Computed values

| Compound | Space group | Case | Theory | Minimum V–Se interatomic distance in charge state -1 [Å] | V displacement from the ideal lattice site, charge state -1 [Å] |
|---|---|---|---|---|---|
| orthorhombic antimony triselenide | Pnma | substitutional vanadium impurity at the antimony site, on the 4c site with 5 Se neighbours at a mean 2.84 Å | r2SCAN+rVV10 | 2.56 | 0.23 |